Crystal	Case	Method	Shortest bond length from Cr to the ligand's phenolic O [Å]	Longest bond length from Cr to the ligand's phenolic O [Å]	Shortest Cr–OH2 bond length [Å]	Longest Cr–O(aqua) distance [Å]
aqueous [Cr(C6H4O2)2(H2O)2]⁻	octahedral, quartet, ligand bound by 4 phenolic O; ligand, in any protonation state: catecholate	B3LYP-D4/C-PCM with no outer waters	1.938	1.962	2.112	2.121